Calculated properties

Compound, Space group, Case, Method, Remark, Result, measured
beta-Mn-type Al2CMo3, -, "Mo-site Zr (Zr_Mo), 1/12 substitution", r²SCAN, -, N(E) within ~0.4 eV of EF 0.558 states/eV per atom, -
tetragonal CsO2, I4/mmm, "neutral N interstitial, 24-atom cell, Cs-rich", PBEsol, -, ΔEf -1.05 eV, -
(111) L12 Pt3Sn surface, No. 221, 6.9 Å thick film, mTASK, -, theoretical bandgap 0.00 eV, -
Ca3LaMg8, No. 160, "neutral Mg-on-La antisite defect (Mg_La), calculated in a cell of 48 atoms", HISS, -, N(E) within ~0.4 eV of EF 0.552 states/eV per atom, -
GeTaV, No. 62, -, vdW-DF2, doubtful: it includes the strain energy of another functional's geometry, E_f -0.09 eV atom⁻¹, -
(11-20) In5NP2Sb2 surface, No. 160, 8.4 Å thick film, HSE06, -, IP 5.22 eV, -
(010) Co2Ge2La2N surface, No. 12, 5.9 Å thick film, PBEsol, -, N(E) within ~0.2 eV of EF 0.919 states/eV per atom, -
BeSeTeZn, No. 156, -, evGW@r²SCAN, -, theoretical bandgap 3.02 eV, -
F5InTi, No. 44, -, HSE06, doubtful, conduction-band effective mass 3.17 m_e, -
(100) Ag2BaS2Se2Sn surface, No. 5, 4.1 Å thick film, mBEEF, -, theoretical bandgap 2.15 eV, -
ordered Sn0.5Ge0.5, No. 187, "neutral Cu at an interstitial site (Cu_i), calculated in a cell of 36 atoms", HSE06, -, theoretical E_gap (HOMO-LUMO) 0.000 eV, -
Nb9Ta2, No. 12, "neutral vacancy on the Nb sublattice (V_Nb) (site 4 of 5), Nb-rich environment, 33 atoms per supercell", SevenNet-l3i5 (machine-learned potential), -, ΔEf 2.74 eV, -
AgAlSiTe4, I-4, -, HSE06, -, theoretical widest gap in the density of states around EF 1.948 eV; theoretical E_gap (HOMO-LUMO) 1.948 eV, -
FeNi4, No. 12, -, PBEsol, -, a-axis lattice constant 8.165 Å; unit-cell edge length b 2.453 Å; length of lattice vector c 6.035 Å; density ρ 9.162 g/cm3; average nearest-neighbor distance ⟨dNN⟩ 2.452 Å; angle β between the conventional lattice vectors a and c 119.4 °, "Fe0.2Ni0.8 (alloy, fcc, Fm-3m): density = 8.65 g/cm³ (298 K)"
AuMg3Pd2Y3, -, "slab cut parallel to the (10-10) plane, ca. 13 Å thick, in the ordered crystal's own setting, outermost Y sites occupied by Sc", LDA, -, theoretical bandgap 0.00 eV, -
Au4InSn2, Pbam, "Zn substituting for In, 1 in 4", r²SCAN+rVV10, -, substitutional energy 0.42 eV, -